crystal  system  functional  remark  result
gaseous Zr(NH2)2  name: diamidozirconium  ωB97X-D3(BJ)  a ground state's spin is unsure  q$_{Hirshfeld}$(Zr) 0.36 e; charge on each amido ligand (Hirshfeld) -0.18 e
gaseous ZrF4(PMe3)  name: tetrafluoro(trimethylphosphine)zirconium  ωB97X-D3(BJ)  -  q$_{Hirshfeld}$(Zr) 0.83 e; Hirshfeld charge on each F atom -0.29 e; Hirshfeld charge on the trimethylphosphine ligand 0.33 e
gaseous ZrOBr  name: bromooxozirconium  ωB97X-D3(BJ)  -  q$_{Hirshfeld}$(Zr) 0.68 e; q$_{Hirshfeld}$(O) -0.45 e; q$_{Hirshfeld}$(Br) -0.22 e; spin population (Hirshfeld) of the zirconium atom 0.98; spin population (Hirshfeld) of the oxygen atom 0.00; spin population (Hirshfeld) of the bromine atom 0.02
gaseous Zr(NH2)3(NMe2)⁺  doublet, cation of: triamido(dimethylamido)zirconium  ωB97X-D3(BJ)  -  q$_{Hirshfeld}$(Zr) 0.86 e; charge on each amido ligand (Hirshfeld) -0.09 e; Hirshfeld charge on the NMe2 ligand 0.41 e; spin population (Hirshfeld) of the zirconium atom 0.01; Hirshfeld spin population of each amido (NH₂) group 0.03; Hirshfeld α − β electron population of the N(CH₃)₂ fragment 0.94
gaseous Zr(NCO)4  name: tetrakis(isocyanato)zirconium  ωB97X-D3(BJ)  -  q$_{Hirshfeld}$(Zr) 0.97 e; Hirshfeld charge on each isocyanato ligand -0.24 e
gaseous Zr(tBu)Cl3⁺  doublet, cation of: (tert-butyl)trichlorozirconium  ωB97X-D3(BJ)  -  q$_{Hirshfeld}$(Zr) 0.66 e; q$_{Hirshfeld}$(tBu) 0.61 e; Hirshfeld charge on each Cl atom -0.09 e; spin population (Hirshfeld) of the zirconium atom 0.18; Hirshfeld spin population on the tert-butyl ligand 0.78; lowest Hirshfeld atomic spin density among the Cl atoms 0.00
gaseous Zr(OH)  name: hydroxozirconium  ωB97X-D3(BJ)  -  q$_{Hirshfeld}$(Zr) 0.17 e; q$_{Hirshfeld}$(OH) -0.17 e; spin population (Hirshfeld) of the zirconium atom 1.00; Hirshfeld spin on the coordinated OH group 0.00